According to PBEsol+DMFT, Ir2Co3PtAl2 in Pmmm (+1% biaxial strain in the (001) plane) has a theoretical band-gap energy of 0.00 eV.
According to WC, ordered Cd0.5Zn0.5Se0.25Te0.75 in P3m1, trigonal (remark: doubtful: the gap is so narrow that the bands may be crossed or inverted) has a theoretical band-gap energy of 0.09 eV.
At the HSE12s level, anosovite-type tantalum(V) nitride (-1.5% uniaxial strain along [001]) shows a theoretical band-gap energy of 2.32 eV.
According to DFT-PBEsol, BaV5O8 in P4/m, tetragonal has a theoretical band-gap energy of 0.00 eV.